First-principles data

Formula & Case & Functional & Remark & Result \\
\hline
solid Cu(thd)2 & molecular crystal, space group P21/c, 2 formula units per primitive cell & r2SCAN-D4//rev-vdW-DF2 & the same calculation in rev-vdW-DF2 missed its lab check on differences between like compounds; melting and decomposition are ignored; this method overstates metal-organics' vapor pressures, on average over tenfold; a very soft mode may overstate the entropy and pressure & decimal logarithm of the saturated vapour pressure in Pa at 25 °C -3.7; decimal logarithm of the saturated vapour pressure in Pa at 125 °C 2.1; decimal logarithm of the saturated vapour pressure in Pa at 175 °C 4.0; decimal logarithm of the saturated vapour pressure in Pa at 225 °C 5.5; sublimation point at 1 Torr 399 K \\
solid Al2Br6 & molecular crystal, space group P21/c, 2 formula units per primitive cell & r2SCAN+rVV10//rev-vdW-DF2 & the same calculation in rev-vdW-DF2 missed its lab check on differences between like compounds; melting and decomposition are ignored; a very soft mode may overstate the entropy and pressure & decimal logarithm of the saturated vapour pressure in Pa at 25 °C 0.3; decimal logarithm of the saturated vapour pressure in Pa at 50 °C 1.5; decimal logarithm of the saturated vapour pressure in Pa at 100 °C 3.3; decimal logarithm of the saturated vapour pressure in Pa at 150 °C 4.7; sublimation point at 1 Torr 339 K \\